formula  system  method  remark  result
amorphous organosilicate dielectric (SiCOH) averaging 0.67 methyl groups per silicon atom (simulated as Si27C18O45H54)  one HCl molecule, one amorphous cell, at the diffusion path's bottleneck, nearest atom 1.64 Å from its center in the gas-free matrix, minimum penetrant–matrix distance H–O 1.78 Å  transition-state theory on r²SCAN+rVV10  not checked against measurements; the glass is a bond-switching model; what the saddle joins is unconfirmed; one of the path's saddles is unconfirmed, so the barrier may be too low; a lower path may be missing; the top is approximate, as no saddle converged; uncertain by an order of magnitude or more; a real film may be far more permeable  decimal logarithm of the permeability P (mol m⁻¹ s⁻¹ Pa⁻¹) of that simulation cell in the dilute-gas limit at 200 °C -16.5; decimal logarithm of the permeability P (mol m⁻¹ s⁻¹ Pa⁻¹) of that simulation cell in the dilute-gas limit at 400 °C -16.0
organosilicate glass (SiCOH) with CH2 as a quarter of its bridges (modelled as Si32C16O48H32)  one NH3 molecule  transition-state theory on r²SCAN on r²SCAN+rVV10 geometries  not checked against measurements; the glass is a bond-switching model; uncertain by an order of magnitude or more; a real film may be far more permeable; in some cells a lower path may be missing, or the top is approximate, as no saddle converged, or what the saddle joins is unconfirmed  decadic logarithm of the gas permeability coefficient in mol/(m s Pa), low-concentration limit, 200 °C, median of 5 model cells -21.2; decadic logarithm of the gas permeability coefficient in mol/(m s Pa), low-concentration limit, 400 °C, median of 5 model cells -19.2
a-SiO2 with a low mass density  one CO2 molecule  transition-state theory on r²SCAN on r²SCAN+rVV10 geometries  not checked against measurements; the glass is a bond-switching model; uncertain by an order of magnitude or more; a real film may be far more permeable; in some cells what the saddle joins is unconfirmed, or a lower path may be missing, or the top is approximate, as no saddle converged, or one of the path's saddles is unconfirmed, so the barrier may be too low  decadic logarithm of the gas permeability coefficient in mol/(m s Pa), low-concentration limit, 200 °C, median of 5 model cells -15.4; decadic logarithm of the gas permeability coefficient in mol/(m s Pa), low-concentration limit, 400 °C, median of 5 model cells -15.2; decadic logarithm of the gas permeability coefficient in mol/(m s Pa), low-concentration limit, 900 °C, median of 5 model cells -14.8
amorphous SiO2 (OH/Si = 1/6, modeled as Si36O75H6)  one HCl molecule  transition-state theory on rev-vdW-DF2 on r²SCAN+rVV10 geometries  not checked against measurements; the glass is a bond-switching model; may hold only below about 10^5 Pa; uncertain by an order of magnitude or more; a real film may be far more permeable; in some cells the top is approximate, as no saddle converged, or a lower path may be missing  decadic logarithm of the gas permeability coefficient in mol/(m s Pa), low-concentration limit, 25 °C, median of 5 model cells -28.5
amorphous SiOCN with 11% H (modelled as Si40O40N18C10H14)  one CH4 molecule, at one cell's bottleneck, in a ring of 8 Si, 1 C, 2 N and 5 O atoms, centred 2.04 Å from the nearest atom of the undisturbed glass, closest contact H to H 1.89 Å  transition-state theory on r²SCAN+rVV10  not checked against measurements; the glass is a bond-switching model; may hold only below about 10^5 Pa; uncertain by an order of magnitude or more; a real film may be far more permeable  decimal logarithm of the permeability P (mol m⁻¹ s⁻¹ Pa⁻¹) of that simulation cell in the dilute-gas limit at 25 °C -26.1